First-principles data

Within PBE0-D3(BJ), the gas-phase reaction CdI → Cd + I is found to have a R(Cd-I_LG) in the reactant, LG = leaving group of 2.688 Å, a total Wiberg-Mayer bond index to the leaving ligand of 0.59, a relaxed bond stiffness (inverse compliance) of the bond being cleaved of 104 N/m, a QTAIM charge of the leaving ligand in the reactant of -0.43 e and a D_e to unrelaxed fragments of 137 kJ/mol.